First-principles data

HISS run on quartz (silicon dioxide) [P3_221, trigonal], Nb_{Si} center, net magnetization 1 μB (q = 0), 2 μB (q = -1) (remark: such values missed their lab check) finished: vertical emission energy for radiative electron capture at charge state 0 = 0.32 eV, E_abs for electron photoemission to the conduction band from q = -1 (vertical) = 3.02 eV, vertical optical emission energy, defect to valence band, charge -1 before capture = 5.95 eV, E_opt (vertical), hole photoionization to the valence band from charge 0 = 8.66 eV
HISS run on IGZO [P2/m], Tc substituting for Ga, cation-ordered cell, M = 2 μB at charge +2, M = 3 μB at charge +1 (remark: a lower electronic state was found; such values missed their lab check) finished: vertical emission energy for radiative electron capture at charge state +2 = 0.14 eV, E_abs for electron photoemission to the conduction band from q = +1 (vertical) = 3.18 eV, vertical optical emission energy, defect to valence band, charge +1 before capture = 0.86 eV, E_opt (vertical), hole photoionization to the valence band from charge +2 = 3.91 eV
HSE06 run on C (carbon) [Fd-3m, cubic], Cu_{C} center, net magnetization 3 μB (q = 0), 2 μB (q = -1) (remark: such energies were too low in their lab check) finished: vertical emission energy for radiative electron capture at charge state 0 = 2.42 eV, E_abs for electron photoemission to the conduction band from q = -1 (vertical) = 2.78 eV, vertical optical emission energy, defect to valence band, charge -1 before capture = 2.51 eV, E_opt (vertical), hole photoionization to the valence band from charge 0 = 2.87 eV
r2SCAN run on wurtzite gallium nitride, technetium atom occupying a gallium lattice site, spin-polarized, total moment 2 μB at charge state +2 and 1 μB at charge state +1 (remark: such energies were too low in their lab check) finished: vertical emission energy for radiative electron capture at charge state +2 = 0.71 eV, E_abs for electron photoemission to the conduction band from q = +1 (vertical) = 1.66 eV, vertical optical emission energy, defect to valence band, charge +1 before capture = 0.71 eV, E_opt (vertical), hole photoionization to the valence band from charge +2 = 1.66 eV